Computed values

hexagonal GaN, Be dopant on a Ga site neighboring a B dopant on a Ga site, charge 0, spin 1/2, about Cs symmetry, nucleus: Ga with 4 N at 1.94 to 2.00 Å, 2.81 Å from the atom with the most spin by HSE06 → CQ(⁶⁹Ga) -7.40 MHz, asymmetry parameter η 0.58, Voronoi spin population of the atom -0.003 electrons, s contribution to the site's PAW-sphere spin magnetisation -0.001 electrons, atomic p spin population ρp (PAW sphere) -0.003 electrons
monoclinic Ga2O3, N dopant on an O site neighboring a Fe dopant on a Ga site, charge +1, spin 5/2, on the Ga site with 6 O at a mean 2.00 Å and the O site with 3 Ga at a mean 1.87 Å, about Cs symmetry, nucleus: Ga with 3 O at 1.83 to 1.86 Å and 1 N at 1.96 Å, 3.39 Å from the atom with the most spin, mean of 2 alike by PBEsol on HSE06 geometries → CQ(⁶⁹Ga) -20.2 MHz, Voronoi spin population of the atom 0.008 electrons